At the r2SCAN+rVV10 shifted to the HSE06 gap level, Ba$_{2}$PbB$_{2}$S$_{6}$ [C2/m] shows a calculated offset of the absorption onset above the band gap of 1.01 eV, an E$_{onset}$ (direct absorption, α = 10/μm) of 3.27 eV, a direct absorption coefficient at 589 nm of 0.00 per μm and an ideal solar conversion efficiency of a 0.5 micron thick PV cell without phonon-assisted absorption of 3.1 %.
According to r²SCAN, CaZrPd$_{6}$ [P4/mmm] has a Fermi-level DOS projected onto Ca 3d orbitals (per eV per Ca atom) of 0.19, a Fermi-level DOS projected onto Zr 4d orbitals (per eV per Zr atom) of 0.45 and a Fermi-level DOS projected onto Pd 4d orbitals (per eV per Pd atom) of 0.26.
According to r²SCAN, Ni$_{6}$In$_{2}$N [P4/mmm] has a C$_{11}$ of 279 GPa, a C$_{12}$ of 141 GPa, a C$_{13}$ of 138 GPa, a C$_{33}$ of 223 GPa, a C$_{44}$ of 62.9 GPa and a C$_{66}$ of 75.0 GPa.
According to r²SCAN, Ag3BeF5 [I4/mcm] has a V$_{zz}$ at the Be nucleus of -0.056 ×10²¹ V/m², a η$_{Q}$(Be) of 0.00, a magnitude of e²qQ/h at the Be site of 0.071 MHz and a position of the highest-frequency peak in the beryllium NQR spectrum of 0.036 MHz.